First-principles data

| formula | symmetry | case | method | computed band gap [eV] | observed |
|---|---|---|---|---|---|
| ZrSiO4 | F-43m | - | GW (G0W0@PBE) | 6.96 | ZrSiO4 (phase not stated): band gap 6.5 eV (approximate) |
| GeP$_4$SiZn$_2$ | No. 7 | under biaxial strain of +3.6% in the (010) plane | HSE06@PBE | 1.50 | - |
| O$_2$PdSr | No. 123 | at the lattice parameters of BaPdO$_2$ | DFT (PBEsol) | 0.00 | - |
| Cd$_2$CrO$_4$ | No. 139 | 5 GPa | DFT (PBE) | 0.00 | - |